{"compound": "gaseous SeF3", "system": "name: selenium trifluoride", "method": "ωB97X-D3(BJ)", "shortest Se–F bond length (central atom to ligand) [Å]": 1.705, "center-to-ligand d_max(Se–F) [Å]": 1.793, "smallest F–Se–F bond angle [deg]": 86, "maximum F–Se–F valence angle [deg]": 164}